Q: What does HSE06 hybrid DFT give for C on O's site with added H near the interface of amorphous Al2O3 on amorphous InGa3Zn2O8 (1.0 Å into the amorphous InGa3Zn2O8 from interface 1) (remark: one site in one model; the passivant doesn't stay bonded at the defect; its depth differs with its charge; this method missed its lab check)?
A: The isotropic C-13 hyperfine coupling of the atom with the most spin at charge state +2 is 83.9 MHz.